Simulation summary

r²SCAN+rVV10 gives BaZrO$_{3}$ (perovskite, 8 f.u. cell, 2 Hf in place of Zr) (one quasi-random cell, stress-free, space group Cmcm) (remark: not checked against measurements; its symmetry isn't settled) an effective number of neighbours coordinating hafnium of 6, a greatest distance of any Hf atom from its ideal site of 0.00 Å, an average Zr bond length of 2.096 Å, a shortest Zr–X bond (X = any bonded atom) of 2.092 Å, an effective number of neighbours coordinating zirconium of 6 and a greatest distance of any Zr atom from its ideal site of 0.00 Å.